First-principles data

C22H2F10O2S3 [P-1, No. 2] by optB86b-vdW (remark: doubtful) -> harmonic average of the effective mass of holes over crystal directions 5.334 mₑ
La2MnFe3As4 [P-4m2] by SevenNet-0 (machine-learned potential) (remark: not the ground state) -> single-crystal elastic constant C44 28.38 GPa, Poisson's ratio (Voigt–Reuss–Hill average) 0.364, polycrystalline longitudinal sound velocity 3.963 km s⁻¹, transverse elastic wave velocity in the polycrystal 1.830 km s⁻¹, Debye temperature from elastic constants 236.3 K